First-principles data

methylated amorphous SiO2 (a model of SiOCH), with 2.8 Si-CH3 and 1.4 OH per nm², reaction OH* + phenol → OPh* + H2O, 1.45 nm² cell, gas at 10 Pa by transition-state theory on optB88-vdW//r2SCAN+rVV10 (remark: r2SCAN+rVV10 missed its lab check on sticking probabilities; one patch of a glass that a learned potential made; the slab may have a lower form; with estimated vibrations) → lg(r_net / s⁻¹) per site, competing pathways excluded, T = 150 °C -7.3, lg(r_net / s⁻¹) per site, competing pathways excluded, T = 250 °C -6.2, lg(r_net / s⁻¹) per site, competing pathways excluded, T = 350 °C -5.4, lg(r_net / s⁻¹) per site, competing pathways excluded, T = 450 °C -4.9
amorphous Al2O3 with 7.2 OH per nm², reaction [C5HF6O2]* + MoO2Cl2 → Cl* + [C5HF6O2]MoO2Cl at a full inhibitor layer of hexafluoroacetylacetone (enol) (bound by Hhfac + OH* → C5HO2F6* + H2O; 2.7 per nm²), less one molecule per cell,, 1.11 nm² cell, gas at 10 Pa by transition-state theory on optB88-vdW//r2SCAN+rVV10 (remark: not checked against measurements; from a constrained structure, not a true saddle; one patch of a glass that a learned potential made; the constraint may raise the top; the products lie above the transition state; the slab has a lower form; with estimated vibrations) → lg(r_net / s⁻¹) per site, competing pathways excluded, T = 250 °C -9.1, lg(r_net / s⁻¹) per site, competing pathways excluded, T = 400 °C -7.6, lg(r_net / s⁻¹) per site, competing pathways excluded, T = 550 °C -6.7